According to SevenNet-l3i5 (machine-learned potential), Fe2RuAl3 (P4/mmm) has an average volume per atom of 12 Å^3/atom. According to SCAN, CuSiP₂ (#122) (remark: doubtful: it includes the strain energy of another functional's geometry) has a formation enthalpy of -0.2 eV per atom. According to optB86b-vdW, La4Al3PtGe4 (C2) (remark: doubtful: it includes the strain energy of another functional's geometry) has an energy relative to the composition-weighted average of LaAlGe and LaPtGe in their I41md forms of 5.521 meV per atom. At the DFT-PBEsol level, Pd5CdP (P4/mmm) (on the lattice of Pd5GaP) shows a basal-plane resistivity due to electron-phonon scattering at room temperature of 10.21 micro-ohm cm, a c-axis electron-phonon resistivity at room temperature of 8.350 micro-ohm cm, an electron-phonon mass enhancement parameter λ of 0.190 and an electron mean free path at room temperature of 16.40 nm. At the DFT-PBEsol level, the cesium scandium telluride CsScTe₂ (#40) shows a B_0 of 7 GPa. At the DFT-PBEsol level, intermetallic Ti₂Pt₃ (#12) shows a near-Fermi-level density of states (DOS, window half-width ≈ 0.2 eV) of 0.834 states/eV per atom, a polycrystalline shear modulus in the Voigt-Reuss-Hill approximation of 86.45 GPa, a VRH-averaged elastic modulus E of 229.9 GPa, a Poisson's ratio (Hill) of 0.330, a speed of sound (longitudinal, polycrystalline) of 4.759 km/s and a speed of sound (shear waves, polycrystal) of 2.399 km/s. According to DFT-PBEsol, YAgTe2 (P-3m1) (remark: doubtful: the gap is so narrow that the bands may be inverted) has an effective mass of electrons of 0.33 mₑ. At the vdW-DF3-opt1 level, the palladium platinum nickel telluride PdPtNi₂Te₈ (#12) shows a near-Fermi-level density of states (DOS, window half-width ≈ 0.4 eV) of 0.518 states/eV per atom.